Simulation summary

Within hybrid DFT (HSE06), Ga2ScN3 (space group Immm) is found to have a calculated direct band gap of 3.072 eV.
Within DFT-PBEsol, Mg4HgSe4Te (space group Imm2) is found to have a calculated direct band gap of 1.234 eV.
SnMg2SiN4 (space group I-42m) (15 GPa) was studied in hybrid DFT (HSE06), where its calculated direct band gap equals 3.781 eV.
Within DD-r2SCANH, AlGaAg2S4 (space group I-4) is found to have a calculated direct band gap of 3.212 eV.
K2NaRhF6 (space group Fm-3m) was studied in HSE06@PBE, where its calculated direct band gap equals 4.426 eV.
Within HISS, Sn2HgO2Cl2 (space group C2/m) is found to have a calculated direct band gap of 3.211 eV.
GeGa2O4 (space group Ama2) (+2% biaxial strain parallel to (010)) was studied in WC, where its calculated direct band gap equals 3.307 eV.
As measured, AlSb (F-43m) has a smallest direct gap of 2.22 eV (300 K, optical). AlSb (space group F-43m) was studied in hybrid DFT (HSE06), where its calculated direct band gap equals 2.254 eV.
SnScSbTe4 (space group R3m) was studied in DFT (r2SCAN), where its calculated direct band gap equals 0.521 eV.
GaBP2 (space group P-4m2) was studied in PBEsol+D3, where its calculated direct band gap equals 0.701 eV.
In experiments on unstrained SiC (3C, F-43m), the smallest direct gap is 5.8 eV (X5v-X1c critical point transition, assigned with band calculation, reflectivity). Within PBEsol+D3(BJ), 6H-SiC (-1% biaxial strain parallel to (10-10)) is found to have a calculated direct band gap of 2.981 eV.
Within r2SCANh, Ba3SiO (space group Imma) (4.5 GPa) is found to have a calculated direct band gap of 0.426 eV.